{"formula": "gas-phase dissociation YEt2(NH2) → YEt(NH2) + C2H5", "xc": "PBE0-D3(BJ)//ωB97X-D3(BJ)", "remark": "not checked against measurements", "dissociation energy at 0 K [eV]": 2.60}
{"formula": "gas-phase dissociation SbCl3(OMe2) → SbCl3 + Me2O", "xc": "r2SCAN-D4//ωB97X-D3(BJ)", "remark": "not checked against measurements", "dissociation energy at 0 K [eV]": 0.38}